First-principles data

Formula	Space group	Case	Method	Electron affinity [eV]
Zn2SnSe4 (0 0 1)	I-42m	top layer half a layer of Sn, then 2 Se, from the bulk band edges	HSE06	3.7
Sr3CoIrO6 (11-20)	R-3c	top layer 2 Sr, then 2 O, from the bulk band edges	HSE06	1.5
cesium nickel bromide (CsNiBr3)	P63/mmc	(10-10) surface, top layer Cs, then Br, from the bulk band edges	r2SCAN+U+rVV10	3.0
MgAu2F8	C2/m	(11-1) surface, ending in F over F, Au (out of AuF), F (out of AuF), F and Mg, from the bulk band edges	HSE06	6.0
Sr3ZnCoO6 (1 1 0)	C2/c	top layer Sr, then O, from the bulk band edges	HSE06	2.1
AgMgF3	R-3c	(01-12) surface, ending in AgF over F, from the bulk band edges	HSE06	3.2
Sr3Te2S (10-12)	P-3m1	top layer Sr3Te2S, then Sr3Te2S, from the bulk band edges	r2SCAN+rVV10	2.5
beta-As2Te3	R-3m	(01-111) surface, ending in Te over As, from the bulk band edges	HSE06	4.4
ScVO2(SeO3)2 (0 0 1)	P21/c	top layer O2Se, then O, from the bulk band edges	HSE06	3.9
RbBaPS4 (1 0 0)	Pnma	top layer RbS2, then Ba, from the bulk band edges	HSE06	2.0
AgAl3As2Te2	P-4m2	(001) surface, ending in half a plane of Ag over Te, from the bulk band edges	r2SCAN+rVV10	3.3
TiP2O7	Pa-3	(100) surface, ending in O over P, from the bulk band edges	HSE06	6.4
BaLaCuS3 (1 0 0)	Pnma	top layer Ba, then S, LaS, Cu and S, from the bulk band edges	HSE06	0.7
Sc2Ti2O7 (1 1 1)	C2/m	top layer O, then O and Sc, from the bulk band edges	HSE06	2.4
V2SiO4 (1 1 0)	Pnma	top layer 2 O, then SiO, O, V and 2 V, from the bulk band edges	HSE06	2.2
Rb3NpO4(OH)2·H2O (0 0 1)	P21/c	top layer Rb, then O, from the bulk band edges	r2SCAN	3.2
ZnMnS2	P3m1	(10-10) surface, ending in ZnS over MnS, from the bulk band edges	r2SCAN	3.6
C54 RuAl2 (0 1 0)	-	top layer Al, then Ru, from the bulk band edges	HSE06	3.9
CdC6O4Cl2·3H2O	C2/c	(011) surface, ending in O (out of OH) over H (out of OH) and Cl, from the bulk band edges	HSE06	4.9
Ca3In2As4	Pnnm	(100) surface, ending in half a plane of Ca over In, from the bulk band edges	HSE06	2.8
BaSr3Zr4O12	Pm	(010) surface, ending in Sr2O2 over 2 O, from the bulk band edges	r2SCAN	0.2
Zn2Ge2AsP3 (0 0 1)	C2	top layer half a layer of As, then Zn, from the bulk band edges	HSE06	3.2
LiEu4(CN2)3I3	P63/mmc	(11-22) surface, ending in half a plane of Eu over half a plane of I, half a plane of N, half a plane of LiC, half a plane of N, half a plane of I, half a plane of Eu and N, from the bulk band edges	r2SCAN	2.1
Ba2SnS4 (1 0 0)	Ama2	top layer half a layer of Ba, then S, from the bulk band edges	r2SCAN+rVV10	2.0
barium cobalt vanadate (BaCo2V2O8)	I41/acd	(1 0 1) surface, top layer O (out of CoO2), then CoO (out of CoO2) and O, from the bulk band edges	r2SCAN+U	3.5
ordered Mg0.75Zn0.25O (1 1 0)	P-43m	top layer Mg2O2, then MgZnO2, from the bulk band edges	HSE06	2.2
ordered Hg0.5Zn0.5S (1 0 0)	Pmc21	top layer ZnS, then HgS, from the bulk band edges	r2SCAN	5.0
ZrCuSiAs-type LaMnAsO (1 0 2)	P4/nmm	top layer MnO, then As, from the bulk band edges	HSE06	2.4
Sr2CoN2 (1 0 1)	I4/mmm	top layer Sr, then N, from the bulk band edges	HSE06	0.4
YCrS3	Pnma	(121) surface, ending in 3 S over S, from the bulk band edges	HSE06	5.2
Cd(H2PO3)2·H2O (0 1 0)	P-1	top layer H, then O, from the bulk band edges	HSE06	1.6
RbNaTiO3 (1 0 1)	C2/c	top layer O, then RbNaTiO, from the bulk band edges	r2SCAN	1.4